crystal & symmetry & system & functional & remark & result & expt. \\
\hline
Fe3CoAl6 & P4/mmm & (001) surface & r²SCAN & - & specific surface energy 1.57 J/m^2 & - \\
ZrCo2Ag & P3 & - & r²SCAN & - & formation energy from the elements -0.11 eV atom⁻¹ & - \\
monoclinic tantalum tungsten oxide Ta2WO7 & P21 & - & r2SCAN+rVV10 & - & net magnetization 0.00 μB per atom & - \\
hexagonal calcium zirconium oxide Ca2ZrO3 & P63/mmc & - & r2SCAN+rVV10 & - & average volume per atom 12.8 Å^3/atom & - \\
Pd6S & P-31c & - & PBEsol+DMFT at 600 K with a fixed double counting & - & magnetic-ion character at the poorer band edge in DMFT, set to 0 if gapless or if a wide band determines the gap 0.00 % & - \\
monoclinic nickel indium gallium oxide Ni2InGaO5 & P21/c & - & r2SCAN+U & - & mass per unit volume 7.04 g/cc; formation energy with respect to competing phases 77 meV/atom & - \\
orthorhombic actinium rhodium oxide AcRhO3 & Pnma & - & r²SCAN & - & shear modulus 63 GPa; elastic modulus 170 GPa & - \\
fluorite-type AuGa2 (110) surface & - & - & r²SCAN & - & specific surface energy 0.82 J/m^2 & - \\
cubic AgGaS2 (silver gallium sulfide) & Fd-3m & - & r²SCAN & - & formation energy from the elements -0.43 eV atom⁻¹ & AgGaS2 (I-42d): formation enthalpy = -302.8 kJ/mol (298 K, EMF) \\
hexagonal praseodymium platinum silicide PrPtSi & P63/mmc & - & r²SCAN & 4f moments left out & net magnetization 0.00 μB per atom & - \\
monoclinic lanthanum scandium arsenide La3ScAs4 & C2/m & - & r2SCAN+rVV10 & - & mass per unit volume 5.83 g/cc; formation energy with respect to competing phases 63 meV/atom; atomisation energy per atom 5.36 eV atom⁻¹; electronic DOS g(EF) 0.06 per eV per atom & - \\
monoclinic Fe-Co-Ga compound FeCo4Ga & C2/m & - & derived from the RPA on the volume (on r2SCAN's orbitals) & - & mass density ρ within the random phase approximation (RPA) 8.61 g/cc & - \\
rhombohedral cerium bismuth iridium oxide CeBi3Ir4O14 (10-11) surface & R-3m & - & r²SCAN & - & specific surface energy 1.17 J/m^2 & - \\
orthorhombic Nb-Pd-Sn compound Nb2PdSn2 & Pnma & - & r²SCAN & the magnetic order is undecided & site magnetic moment (max.) 0.17 μB; magnetization 0.06 T; absolute value of the spin polarization at EF 21 %; ferromagnetic stabilization energy relative to the lowest competing magnetic order 1 meV per magnetic atom & - \\
tetragonal Sc-Ru-Sn compound ScRuSn & I4/mmm & - & the learned potential PET-MAD, at its own relaxed structure and not DFT's & - & mean atomic volume of the MLFF-optimized structure 21.27 Å^3/atom; MLIP formation energy (MLIP-relaxed structures) -0.166 eV atom⁻¹; energy relative to competing phases from a machine-learning potential at its own optimized geometries 451 meV/atom & - \\
orthorhombic manganese iron fluoride MnFeF5 & Cmme & - & r2SCAN+U & - & net magnetization 0.00 μB per atom & - \\